Simulation summary

Q: What does HSE06+SOC give for the interface of Ga0.5In0.5As with Al0.5625In0.4375As, strained to Ga0.5In0.5As (001)?
A: The electron barrier from the first layer into the second is 0.578 eV, the hole barrier from the first layer into the second is 0.297 eV, the calculated first layer's gap is 0.681 eV and the calculated second layer's gap is 1.56 eV.

Q: What does HSE06+SOC give for In0.25Al0.3125Ga0.4375N/GaN on GaN(10−10)?
A: The electron barrier from the first layer into the second is 0.283 eV, the calculated first layer's gap is 3.01 eV and the calculated second layer's gap is 3.22 eV.

Task: estimate the HSE06+SOC result for In0.0625Al0.9375N/Al0.8125Ga0.1875N on GaN(0001).
Answer: electron barrier from the first layer into the second 0.00343 eV, calculated first layer's gap 4.72 eV and calculated second layer's gap 4.67 eV

Q: What does a dielectric-dependent hybrid+SOC give for the interface of Na$_{0.5}$K$_{0.5}$TaO$_{3}$ with BiScO$_{3}$, strained to BiScO$_{3}$ (001) (remark: this method failed a lab check: barrier for electrons)?
A: The electron barrier from the first layer into the second is 0.480 eV.